DFT results

[optB88-vdW//rev-vdW-DF2] the reaction HCN* → CH* + N* on Ru(0001) (remark: not checked against measurements): energy of reaction with all species adsorbed separately = -1.12 eV
[r²SCAN-D4//ωB97X-D3(BJ)] gas-phase dissociative ionization e⁻ + InMe(OSiMe3) → InMe + OSiMe3⁺ (rearranged) + 2 e⁻ (remark: not checked against measurements): thermochemical threshold at 0 K = 8.86 eV
[DD-RSH-CAM] alpha-Ga2O3 (R-3c, No. 167), B substitutional on O (remark: an unsure finite-size correction; the host's gap may be too wide): (5+/3+) transition level above the valence band = 3.10 eV, (5+/3+) transition level below the conduction band = 2.80 eV
[TASK on r²SCAN geometries] heavily lanthanum-doped ZnO (P63mc, 2.78% of the zinc replaced, 1.2×10²¹ dopant atoms/cm³), periodic array of neutral dopants, at the undoped r2SCAN lattice, no spin-orbit coupling (remark: not checked against measurements): E_F − E_CBM of the pure host at equal electron concentration with a homogeneous compensating background charge = 1.150 eV